DFT results

[GFN1-xTB (tight binding)] MoSeS in P-3m1, +3.6% biaxial strain in the (0001) plane, other dimensions held (remark: doubtful: it relaxed to a cell whose proportions differ from the given one's by over 8%): total energy per atom referenced to zero strain = 25.06 meV atom⁻¹, mean biaxial stress (tension positive) = 5.459 GPa
[GFN1-xTB (tight binding)] CSi6Sn in P-42m, -1.5% biaxial (001) strain at constant perpendicular cell length: total energy per atom referenced to zero strain = 6.541 meV atom⁻¹, mean biaxial stress (tension positive) = -3.653 GPa
[PET-OMAD-S (machine-learned potential)] InVC2 in R3m, +1.5% biaxial strain in the (11-20) plane: total energy per atom referenced to zero strain = 4.514 meV atom⁻¹, mean biaxial stress (tension positive) = 3.356 GPa
[PBEsol] ScAlO3 in R3, -1.5% biaxial strain in the (0001) plane: total energy per atom referenced to zero strain = 6.534 meV atom⁻¹, mean biaxial stress (tension positive) = -6.920 GPa
[PBEsol] AlGaInP3 in P3m1, +2% biaxial (10-10) strain at constant perpendicular cell length: total energy per atom referenced to zero strain = 9.689 meV atom⁻¹, mean biaxial stress (tension positive) = 3.468 GPa
[RPBE+D3] InAlPSb in R3m, +4.5% biaxial strain in the (0001) plane: total energy per atom referenced to zero strain = 33.85 meV atom⁻¹, mean biaxial stress (tension positive) = 4.082 GPa
[PET-OMAD-S (machine-learned potential)] ordered Ge0.625Si0.375 in P3m1, uniaxial strain ε = +0.5% along [11-20]: total energy per atom referenced to zero strain = 0.175 meV atom⁻¹, σ_uniaxial (tensile > 0) = 0.548 GPa
[PBEsol] ordered Sc0.6Al0.4N in R-3m, -4.5% biaxial (0001) strain at constant perpendicular cell length: total energy per atom referenced to zero strain = 82.91 meV atom⁻¹, mean biaxial stress (tension positive) = -32.17 GPa
[SevenNet-l3i5 (machine-learned potential)] Al2CoNi in P4/mmm, shear strain of +1.5% between the [100] and [001] directions: total energy per atom referenced to zero strain = 0.717 meV atom⁻¹, τ = 1.284 GPa
[rigid-ion Morse (force field)] ordered ZnSn0.5Ge0.5O3 in R3, under biaxial strain of -1.2% in the (0001) plane: total energy per atom referenced to zero strain = 3.976 meV atom⁻¹, mean biaxial stress (tension positive) = -5.158 GPa
[PBEsol] w-InN, +1.5% [1-100] uniaxial strain, lateral dimensions fixed: total energy per atom referenced to zero strain = 2.018 meV atom⁻¹, σ_uniaxial (tensile > 0) = 3.180 GPa
[CHGNet 0.3.0+D3(BJ) (machine-learned potential)] ordered In0.625Sc0.375N in Cmm2, +1.5% biaxial (010) strain at constant perpendicular cell length: total energy per atom referenced to zero strain = 5.157 meV atom⁻¹, mean biaxial stress (tension positive) = 3.503 GPa
[PBE] tiemannite (HgSe), under biaxial strain of +3% in the (001) plane: total energy per atom referenced to zero strain = 5.724 meV atom⁻¹, mean biaxial stress (tension positive) = 0.989 GPa
[PBE] As2Ga3Sb in Cm, uniaxial strain ε = +1.6% along [001]: total energy per atom referenced to zero strain = 1.802 meV atom⁻¹, σ_uniaxial (tensile > 0) = 1.429 GPa
[PET-OMAD-S (machine-learned potential)] spinel LiNbO4Zn, uniaxial strain ε = -0.8% along [001]: total energy per atom referenced to zero strain = 0.199 meV atom⁻¹, σ_uniaxial (tensile > 0) = -0.702 GPa
[r²SCAN+rVV10] ordered WS0.25Se1.75 in Cm, uniaxial strain ε = +1.5% along [100]: total energy per atom referenced to zero strain = 0.490 meV atom⁻¹, σ_uniaxial (tensile > 0) = 0.580 GPa
[MACE-MPA-0+D3(BJ) (machine-learned potential)] trigonal Se, uniaxial strain ε = -1% along [11-20]: total energy per atom referenced to zero strain = 0.114 meV atom⁻¹, σ_uniaxial (tensile > 0) = -0.128 GPa
[PBE] Sn3S2Se in P-3m1, +1.8% shear strain between [0001] and [1-100]: total energy per atom referenced to zero strain = 1.187 meV atom⁻¹, τ = 0.813 GPa
[SevenNet-l3i5 (machine-learned potential)] Co2Pt3Si10 in I4/mmm, under biaxial strain of +2.4% in the (001) plane: total energy per atom referenced to zero strain = 5.234 meV atom⁻¹, mean biaxial stress (tension positive) = 2.261 GPa
[PBEsol] AgAu5 in P2/m, under biaxial strain of +1.2% in the (001) plane (remark: doubtful): total energy per atom referenced to zero strain = 3.805 meV atom⁻¹
[PET-OMat-S (machine-learned potential)] ordered TiGe0.25Si1.75 in C2, uniaxial strain ε = +1.2% along [001]: total energy per atom referenced to zero strain = 2.160 meV atom⁻¹, σ_uniaxial (tensile > 0) = 3.830 GPa
[MACE-MPA-0 (machine-learned potential)] Si4TaTi in Amm2, +1% [010] uniaxial strain, lateral dimensions fixed: total energy per atom referenced to zero strain = 1.334 meV atom⁻¹, σ_uniaxial (tensile > 0) = 2.930 GPa
[PET-OMAD-S (machine-learned potential)] WPCl, sheet, +2% biaxial strain in its plane: total energy per atom referenced to zero strain = 8.463 meV atom⁻¹, avg. in-plane σ_2D (tension > 0) = 2.325 N/m
[MACE-MPA-0 (machine-learned potential)] Ga6Te3Se2S, sheet, +2% biaxial strain in its plane: total energy per atom referenced to zero strain = 4.881 meV atom⁻¹, avg. in-plane σ_2D (tension > 0) = 0.978 N/m